Calculated properties

| compound | space group | method | result |
|---|---|---|---|
| gallium uranium oxide Ga2UO6 | No. 162 | r²SCAN+U | crystal density 7.83 g/cm³; decomposition energy ΔE_d (compound minus competing phases) 37 meV atom⁻¹ |
| PbZrO4 | P-421m | r²SCAN+rVV10 | crystal density 8.17 g/cm³; E_coh 5.77 eV atom⁻¹ |